Computed values

crystal; space group; system; functional; remark; ¹⁰¹Ru NQCC (eQV_zz/h) [MHz]
wurtzite AlN; P63mc; Ru on Al's site, charge 0, spin 1/2, about C1 symmetry, nucleus: Ru with 4 N at 2.01 to 2.10 Å, part of the defect and with the most spin; r2SCAN on HSE06 geometries; not checked against measurements; -131
3C-carborundum; No. 216; Ru_Si center, 3C polytype, charge +1, spin 1/2, about D2d symmetry, nucleus: Ru with 4 C at 1.96 Å, part of the defect and with the most spin; r2SCAN on HSE06 geometries; not checked against measurements; 151
sapphire (aluminum(III) oxide); -; Ru_Al center, charge 0, spin 1/2, about C3 symmetry, nucleus: Ru with 6 O at 2.00 to 2.03 Å, part of the defect and with the most spin; DD-PBE0 on HSE06 geometries; not checked against measurements; 214